SrPd2In (space group P6_3/mmc)
functional: WC
calculated electronic band gap: 0.00 eV